Calculated properties

| compound | symmetry | system | method | remark | result |
|---|---|---|---|---|---|
| ruthenium vanadium oxide Ru3V2O10 | P42/mnm | double counting: fixed, bands: r2scan, kelvin: 600 | r2SCAN+DMFT at 600 K with a fixed double counting, paramagnetic, with an assumed rate for phonons | with mostly assumed scattering | paramagnetic ρ_DMFT(600 K) 172 micro-ohm cm; paramagnetic DMFT Seebeck coefficient at 600 K 14 μV/K |
| ScFe | Pm-3m | u: 6.2, double counting: fixed, bands: r2scan, kelvin: 600 | r2SCAN+DMFT at 600 K with U = 6.2 eV and a fixed double counting, paramagnetic, with an assumed rate for phonons | with mostly assumed scattering | paramagnetic ρ_DMFT(600 K) 36 micro-ohm cm |
| Fe3Ni2Cu3 | P4/mmm | double counting: fixed, bands: r2scan, kelvin: 600 | r2SCAN+DMFT at 600 K with a fixed double counting, paramagnetic, with an assumed rate for phonons | - | paramagnetic ρ_DMFT(600 K) 85 micro-ohm cm; paramagnetic DMFT Seebeck coefficient at 600 K -4 μV/K |
| ruthenium vanadium oxide Ru2VO6 | P42/mnm | u: 5.3, j: 0.67, double counting: following, bands: r2scan, kelvin: 600 | r2SCAN+DMFT at 600 K with U = 5.3 eV and J = 0.67 eV, paramagnetic, with an assumed rate for phonons | with mostly assumed scattering | paramagnetic ρ_DMFT(600 K) 166 micro-ohm cm |
| Ru2O3F | Amm2 | double counting: following, bands: r2scan, kelvin: 600 | r2SCAN+DMFT at 600 K, paramagnetic, with an assumed rate for phonons | with mostly assumed scattering | paramagnetic ρ_DMFT(600 K) 151 micro-ohm cm |